Computed values

reaction Mo(CH2CHCH2)Cp(CO)2* → MoCp(CO)2* + CH2CHCH2* on Mo(110) precovered with 4.6 NH per nm², 1.75 nm² of surface per periodic cell by RPBE//rev-vdW-DF2 (remark: the barrier may be too high, as the path starts above the reactants' lowest state; the saddle has no imaginary mode on a rigid slab; the clean surface's value is doubtful) => ΔΔE_TS (covered − clean, each vs. gas phase) 0.86 eV
reaction (CH3)2NNH2* → N(CH3)2* + NH2* on Ru(0001) precovered with 1.3 dmbd per nm², 1.59 nm² cell, dmbd: 2,3-dimethylbutadiene by r2SCAN+rVV10//rev-vdW-DF2 (remark: the same calculation in rev-vdW-DF2 missed its lab check on clean surfaces' barriers; the clean surface's cell may differ in width) => ΔΔE_TS (covered − clean, each vs. gas phase) 0.35 eV